Computed values

## SnSTe (space group P3m1)
RPA@r²SCAN results
ΔE (vs. P2/m phase): 47.42 meV atom⁻¹